Crystal & System & Method & Remark & Result \\
\hline
aminated monoclinic HfO2(001), with 3.8 bridging NH2 and 3.8 bridging OH per nm² & reaction C4H9S* + H* → BuSH at a full inhibitor layer of butanethiol (bound by BuSH + NH2* → C4H9S* + NH3; 3.8 per nm²), 1.06 nm² cell & transition-state theory on r²SCAN+rVV10 & this method missed its lab check on layers' densities and losses; the slab has a lower form & Arrhenius activation energy of the gaseous product's desorption step, 250 °C 1.14 eV; log10 of the product desorption prefactor in s⁻¹ (250 °C) 17.9; base-10 logarithm of the product desorption rate constant in s⁻¹ at 250 °C 6.9 \\
amorphous SiO2 surface bearing 4.1 OH groups per nm² & reaction O-H* + Mo(MeCp)(CO)2(NO) → O-Mo(CO)2(NO)* + MeCpH (Mo(MeCp)(CO)2(NO) = dicarbonyl(methylcyclopentadienyl)(nitrosyl)molybdenum) at a full inhibitor layer of bis(dimethylamino)dimethylsilane (bound by SiMe2(NMe2)2 + H* → SiC4H12N* + C2H7N; 2.1 per nm²), in-plane cell area 1.45 nm², pressure of the gas 10 Pa & transition-state theory on HSE06-D3(BJ)//r²SCAN+rVV10 & not checked against measurements; one patch of a glass that a learned potential made; the slab has a lower form; with estimated vibrations & Arrhenius activation energy of the gaseous product's desorption step, 250 °C 0.48 eV; base-10 logarithm of the product desorption rate constant in s⁻¹ at 250 °C 13.0 \\
a-Si3N4 slab terminated by NH2 (4.3 nm⁻²) and NH (4.3 nm⁻²) & reaction N-H* + Al(iBu)3 → N-Al(iBu)2* + isobutane (Al(iBu)3 = triisobutylaluminium), in-plane cell area 2.33 nm², pressure of the gas 10 Pa & transition-state theory on HSE06-D3(BJ)//r²SCAN+rVV10 & not checked against measurements; its edge-sharing tetrahedra may be unusually reactive; one patch of a glass that a learned potential made; the slab has a lower form & Arrhenius activation energy of the gaseous product's desorption step, 250 °C 0.37 eV; base-10 logarithm of the product desorption rate constant in s⁻¹ at 250 °C 11.7 \\
bare TiN(100) & reaction C2F3O2* + H2 → CF3COOH + H* at a full inhibitor layer of CF3COOH (bound by CF3COOH → C2O2F3* + ½ H2; 5.6 per nm²), 1.78 nm² cell, gas at 10 Pa & transition-state theory on r²SCAN+rVV10 & this method missed its lab check on layers' densities and losses & Arrhenius activation energy of the gaseous product's desorption step, 250 °C 1.40 eV; log10 of the product desorption prefactor in s⁻¹ (250 °C) 18.6; base-10 logarithm of the product desorption rate constant in s⁻¹ at 250 °C 5.1 \\